Calculated properties

1. neodymium nickel silicide (NdNiSi2) in Cmcm: DFT-r2SCAN cell volume per atom 17.2 Å^3/atom
2. Nd2CuGa3 in Imm2: DFT-PBEsol cell volume per atom 21.3 Å^3/atom